First-principles data

formula; symmetry; system; functional; remark; specific surface energy [J/m²]
TiPdSi; P-62m; (10-10) surface, 14.7 Å film; r2SCAN; -; 2.16
BeOsSi(100) surface; No. 107; 8.9 Å film; HSE06; doubtful: it includes the strain energy of another functional's geometry; 3.19
K2PdS2(100) surface; No. 71; 9.0 Å film; SCAN+rVV10; doubtful: it includes the strain energy of another functional's geometry; 1.07
Sc2GeTe4(100) surface; No. 119; 5.8 Å film; r2SCAN; -; 0.20
orthorhombic lanthanum yttriate(001) surface; No. 62; 5.8 Å film; HSE06; -; 1.17
Ti5MnRh4(101) surface; No. 123; 8.7 Å film; MACE-MPA-0 (machine-learned potential); -; 2.33
Y4ScSb5(100) surface; No. 87; 14.4 Å film; HSE06; doubtful: it includes the strain energy of another functional's geometry; 0.80
zirconium monogermanide (ZrGe); No. 62; (001) surface, 10.7 Å film; PBEsol; -; 1.58
IrZnGa(10-10) surface; No. 189; 8.2 Å film; r2SCAN; -; 1.46
Ni5Cu6(100) surface; No. 12; 12.2 Å film; LDA; doubtful: it includes the strain energy of another functional's geometry; 2.84
BaMg2AgZn(100) surface; No. 107; 9.1 Å film; HSE06; doubtful: it includes the strain energy of another functional's geometry; 0.61
Cd3Hg2SeTe4(11-20) surface; No. 160; 4.5 Å film; BEEF-vdW; doubtful: it includes the strain energy of another functional's geometry; 0.17
Y2NiP(110) surface; No. 38; 8.3 Å film; PBEsol; -; 1.24
K2NaCrH6(110) surface; No. 225; 11.4 Å film; GAM; doubtful: it includes the strain energy of another functional's geometry; 0.44
TiMnSb; Pnma; (010) surface, 3.8 Å film; MACE-MPA-0 (machine-learned potential); -; 1.06
cobalt phosphosulphide (CoPS); No. 31; (010) surface, 13.1 Å film; mBEEF; doubtful: it includes the strain energy of another functional's geometry; 1.49
Cs2CdAsH; P21/m; (010) surface, 6.7 Å film; PET-OMat-S (machine-learned potential); -; 0.27
cadmium monosulfide (CdS); No. 160; (11-20) surface, 4.1 Å film; HSEsol; doubtful: it includes the strain energy of another functional's geometry; 0.37
Pt3Sb2(110) surface; No. 72; 11.1 Å film; HSE06; doubtful: it includes the strain energy of another functional's geometry; 1.43
UBi2O6; P-3m1; (11-20) surface, 5.8 Å film; PBEsol+U; -; 0.49
Sc2FeAg; P4/mmm; (110) surface, 6.6 Å film; HSE06; doubtful: it includes the strain energy of another functional's geometry; 1.76
CdHg3ZnTe5(11-20) surface; No. 160; 4.5 Å film; PBEsol; -; 0.17
TiV4Cr(010) surface; No. 12; 4.1 Å film; HSE06; doubtful: it includes the strain energy of another functional's geometry; 2.46
Sc2MnNiO6(010) surface; No. 14; 10.7 Å film; HSE06; not the ground state; 1.59